Calculated properties

r2SCAN+rVV10 gives a single Hf adatom on monolayer MoS2 a d_min(adatom–S) at the saddle point of the lowest-energy hopping path of 2.35 Å, a perpendicular height at the transition state for the most favourable hop, referenced to the clean surface's highest atom of 1.62 Å, a Bader partial charge at the lowest-barrier hop's transition state of 1.18 e and a size of the adatom's Hirshfeld spin moment at the activated state of the easiest hop of 1.90 μ_B.